{"compound": "silanol-terminated SiO2(101) in the α-cristobalite structure, αOH = 4.9 OH/nm² (single silanols only)", "system": "reaction O-H* + SiMe3(NEt2) → O-SiMe3* + HNEt2 (first ligand exchange), 1.63 nm² cell", "method": "ωB97M-V//r²SCAN+rVV10", "remark": "r2SCAN+rVV10 missed its lab check on barriers; the saddle covers only part of the step", "activation energy with respect to the adsorbed reactant [eV]": 0.54, "ETS relative to separated reactants [eV]": -0.45, "ΔE‡_rev (adsorbed products) [eV]": 1.03, "Ea,overall incl. desorption (largest energy increase from any state to a later one) [eV]": 0.54}